Calculated properties

According to PBEsol, cubic nickel (Ni) (Fm-3m) (ε<sub>biax</sub> = -1.5% in the (111) plane) has a net magnetic moment μ of 0.61 μB/atom. In experiments on unstrained Ni (fcc, Fm-3m), the saturation moment per atom is 0.604 μB.
At the PBEsol level, spinel mercury thiochromite shows a net magnetic moment μ of 0.85 μB/atom. Experimentally, it has a saturation moment per atom of 0.78 μB (spinel, in a saturating field, metamagnetic, spiral order in zero field).
At the PBE level, hexagonal Mn<sub>3</sub>Sn (P6<sub>3</sub>/mmc) (ε<sub>biax</sub> = -1% in the (0001) plane) shows a net magnetic moment μ of 1.29 μB/atom.
At the PBE level, rhombohedral BiFe<sub>2</sub>LaO<sub>6</sub> (R32) shows a net magnetic moment μ of 0.65 μB/atom.
At the SCAN level, tetragonal barium iron tantalate (Ba<sub>2</sub>FeTaO<sub>6</sub>) (P4/mmm) (remark: not the ground state) shows a net magnetic moment μ of 0.47 μB/atom.
At the PBEsol level, D03 Fe<sub>3</sub>Ga shows a net magnetic moment μ of 1.53 μB/atom.
At the r2SCAN level, cubic Co<sub>3</sub>Te<sub>4</sub> (Fd-3m) ((001) in-plane biaxial strain of +3%, no out-of-plane cell relaxation) shows a net magnetic moment μ of 0.21 μB/atom.
According to PBEsol, L12 Fe<sub>3</sub>Pd (Pm-3m) has a net magnetic moment μ of 2.09 μB/atom.